First-principles data

We ran LAK on r²SCAN geometries on an O atom (bonded to 2 In and 2 Zn; 3.32 Å from the defect) at an O vacancy (charge 0; the missing O was bonded to 2 In, 1 Ga and 1 Zn; nearest metals Zn at 1.5 Å, In at 1.9 Å, Ga at 2.1 Å, In at 3.0 Å and Ga at 3.6 Å) in amorphous InGaZnO4 quenched at 3 K/ps (remark: such values missed their lab check; a learned potential made the glass; includes a lasting rearrangement of the glass) and found that its ¹⁷O quadrupolar coupling constant C_Q is 2.78 MHz.